* GaIn₂AlSe₄, ultrathin sheet: PBE+D3(BJ) (remark: doubtful: it includes the strain energy of another functional's geometry) E_mix (reference: In₃GaSe₄ and Al₃GaSe₄ sheets of the same type) -6.247 meV per atom